Crystal & Symmetry & Method & Lattice constant a [Å] & Lattice constant c [Å] & Density [g/cm³] & Mean distance to the nearest neighbour [Å] & Shortest distance between two atoms [Å] \\
\hline
BaAgF$_{6}$ & R-3m, rhombohedral & r²SCAN & 7.524 & 7.186 & 5.078 & 2.088 & 1.986 \\